{"compound": "Ba2ZnGa", "space_group": "R3m, no. 160", "method": "r2SCAN+rVV10", "number of electrons in occupied 5p states per Ba atom": 6.0, "Ba 5p-band center vs. EF (occupied states) [eV]": -14.35, "number of electrons in occupied 3d states per Zn atom": 10, "Zn 3d-band center vs. EF (occupied states) [eV]": -7.38, "number of electrons in occupied 4s states per Ga atom": 1.7, "Ga 4s-band center vs. EF (occupied states) [eV]": -5.94}
{"compound": "CaMg2Ni", "space_group": "Cmcm, no. 63", "method": "DFT-r2SCAN", "shear elastic modulus [GPa]": 20.5, "elastic modulus (E) [GPa]": 53.3, "transverse contraction ratio": 0.30, "density ρ [g/cm³]": 2.80, "B [GPa]": 43.3, "universal anisotropy index A^U": 0.80}
{"compound": "CaPu(PO4)2", "space_group": "C2/m", "method": "r2SCAN+U", "number of electrons in occupied 2p states per O atom": 5.0, "occupied O 2p band center relative to the valence band maximum [eV]": -2.87}
{"compound": "Hf5FeSn3", "space_group": "P6_3/mcm, no. 193", "method": "DFT-r2SCAN", "enthalpy of formation [eV/atom]": -0.37}
{"compound": "Ti2NbV", "space_group": "F-43m, no. 216", "method": "DFT-r2SCAN", "imaginary part of the dielectric constant due to interband transitions at 3 eV": 17, "imaginary part of the dielectric constant due to interband transitions at 5 eV": 9.0}
{"compound": "MgB2C2", "space_group": "Pnnm, no. 58", "method": "DFT-r2SCAN", "stiffness matrix element C11 [GPa]": 455, "stiffness matrix element C12 [GPa]": 26.2, "stiffness matrix element C13 [GPa]": 64.4, "stiffness matrix element C22 [GPa]": 175, "stiffness matrix element C23 [GPa]": 22.9, "stiffness matrix element C33 [GPa]": 687}
{"compound": "ScRuAl", "space_group": "Pnma, no. 62", "method": "DFT-r2SCAN", "⟨q_Bader⟩(Sc) [e]": 1.54, "⟨q_Bader⟩(Ru) [e]": -3.02, "⟨q_Bader⟩(Al) [e]": 1.48}
{"compound": "Sr2FeHfO6", "space_group": "Fm-3m, no. 225", "method": "r2SCAN+U", "real part of the dielectric function at 633 nm": 1.7, "Im(ε) at 633 nm": 1.2}